First-principles data

When ZrCo6Si5Ge in P6mm is calculated with r²SCAN+rVV10 (remark: doubtful: it includes the strain energy of another functional's geometry), the ΔE<sub>mix</sub> vs. P6/mmm ZrCo<sub>6</sub>Ge<sub>6</sub> and P6/mmm ZrCo<sub>6</sub>Si<sub>6</sub> is -8.074 meV/atom.